{"compound": "amorphous InGaZnO4 with a low mass density of 5.24 g cm⁻³", "system": "In atom (bonded to 5 O; 2.31 Å from the defect) at an O vacancy holding one H (charge -1; as H on metal; the missing O was bonded to 1 In, 1 Ga and 1 Zn; nearest metals Ga at 1.8 Å, Zn at 2.1 Å, In at 2.3 Å, Zn at 2.9 Å and Zn at 3.2 Å)", "method": "LAK on r²SCAN geometries", "remark": "such values missed their lab check, which had only other elements; a learned potential made the glass; it may ionize in a larger cell; metals trap two of the electrons, and in HSE06 such forms are almost never as stable as charge +1", "¹¹⁵In quadrupolar coupling constant C_Q [MHz]": 103}